Simulation summary

hydroxylated wurtzite ZnO(0001), with 5.6 bridging OH per nm², surface Zn atom (bonded to 4 O; 1.3 Å below the adsorbate-free surface's top heavy atom; one of 3 alike) beside the adsorbed product of the step O-H* + InEt3 → O-InEt2* + C2H6, coverage 0.92 per nm²; r2SCAN+rVV10 (remark: the slab has an unscreened polarization field; the product may have lower forms); Zn-O bond length (min) 1.96 Å; largest bond length d(Zn–O) 2.06 Å